Calculated properties

Crystal & Space group & Theory & Result & experiment \\
\hline
Li$_2$MgF$_4$ & Cmmm & rev-vdW-DF2 & density 2.60 g/cm³; energy above competing phases 73 meV/atom & - \\
KBeB$_3$O$_6$ & R3 & r2SCAN meta-GGA & density 2.14 g/cm³; energy above competing phases 54 meV/atom; cohesive energy 6.27 eV/atom & - \\
RbAlTiO4 & P21 & r2SCAN meta-GGA & density 2.88 g/cm³; energy above competing phases 7 meV/atom; cohesive energy 5.96 eV/atom & - \\
LaSnO2Cl & I4mm & r2SCAN meta-GGA & density 5.52 g/cm³; energy above competing phases 78 meV/atom; cohesive energy 5.42 eV/atom & - \\
Mg$_3$SbN & Pm$\bar{3}$m & r²SCAN+rVV10 & density 4.26 g/cm³; energy above competing phases -57 meV/atom; cohesive energy 3.39 eV/atom & - \\
NaSrAs & P$\bar{6}$2m & r²SCAN+rVV10 & density 3.85 g/cm³; energy above competing phases -78 meV/atom; cohesive energy 3.12 eV/atom & - \\
MgCsBr3 & Pm-3m & r²SCAN+rVV10 & density 4.31 g/cm³; energy above competing phases 29 meV/atom; cohesive energy 3.29 eV/atom & - \\
LaC & I4/mmm & r2SCAN meta-GGA & density 6.12 g/cm³; cohesive energy 5.53 eV/atom; states at Fermi level 0.671 per eV per atom & - \\
Ge$_2$Sb$_2$Se$_3$S$_2$ & P$\bar{3}$m1 & optB86b-vdW & density 5.30 g/cm³; energy above competing phases 42 meV/atom & - \\
Fe$_2$Ge & Pbcm & r2SCAN meta-GGA & density 8.05 g/cm³; energy above competing phases 110 meV/atom; cohesive energy 4.36 eV/atom; states at Fermi level 0.64 per eV per atom & - \\
tetragonal GeP & - & DFT (PBEsol) & density 4.92 g/cm³; states at Fermi level 0.20 per eV per atom & density 4.9 g/cm³ (tetragonal high-pressure phase (distorted NaCl), quenched, X-ray density) \\
Lu2IrH2 & I4/mmm & r2SCAN meta-GGA & density 13.25 g/cm³; energy above competing phases 4 meV/atom; cohesive energy 4.95 eV/atom; states at Fermi level 0.20 per eV per atom & - \\
Ag$_3$PbSI$_3$ & R3m & r2SCAN meta-GGA & density 6.15 g/cm³; energy above competing phases 50 meV/atom; cohesive energy 2.62 eV/atom & - \\
ThBiPo & P4/nmm & r²SCAN+rVV10 & density 11.06 g/cm³; energy above competing phases -17 meV/atom; cohesive energy 4.68 eV/atom; states at Fermi level 0.42 per eV per atom & - \\
SnTaS2 & P63/mmc & r²SCAN+rVV10 & density 7.28 g/cm³; energy above competing phases -19 meV/atom; cohesive energy 5.46 eV/atom; states at Fermi level 0.24 per eV per atom & density 7.31 g/cm³ (density from cell, neutron powder diffraction) \\
Li$_2$AgSi & F$\bar{4}$3m & r²SCAN+rVV10 & density 4.39 g/cm³; energy above competing phases 21 meV/atom; cohesive energy 3.05 eV/atom; states at Fermi level 0.26 per eV per atom & - \\
InNbS$_2$ & P$\bar{6}$m2 & DFT (PBEsol) & density 5.90 g/cm³; states at Fermi level 0.46 per eV per atom & - \\
Ag$_2$Hg(CN)$_2$Br$_2$ & P4mm & r²SCAN+rVV10 & density 4.55 g/cm³; cohesive energy 3.70 eV/atom & - \\
Cs$_2$PbGeBr$_6$ & P4mm & r²SCAN+rVV10 & density 4.55 g/cm³; energy above competing phases 25 meV/atom; cohesive energy 3.10 eV/atom & - \\
CdGa2Te4 & I-42m & r²SCAN+rVV10 & density 5.70 g/cm³; energy above competing phases 17 meV/atom; cohesive energy 2.91 eV/atom & CdGa2Te4 (defect chalcopyrite, I-4): density 5.77 g/cm³ \\
NaAsF$_6$ & C2 & r2SCAN meta-GGA & density 3.09 g/cm³ & - \\
Sc$_2$CBr$_2$ & P$\bar{3}$m1 & r²SCAN+rVV10 & density 4.37 g/cm³; energy above competing phases -56 meV/atom; cohesive energy 5.35 eV/atom & - \\
CuS & P$\bar{6}$m2 & r2SCAN meta-GGA & density 4.73 g/cm³; cohesive energy 3.71 eV/atom; states at Fermi level 0.28 per eV per atom & CuS (P63/mmc): cohesive energy 670.2 kJ/mol (298.15 K, atomisation enthalpy at 298 K); CuS (hexagonal, P63/mmc): density 4.6 g/cm³ (298 K) \\
AuInO$_2$ & I$\bar{4}$2d & DFT (PBEsol) & density 8.86 g/cm³; states at Fermi level 0.21 per eV per atom & - \\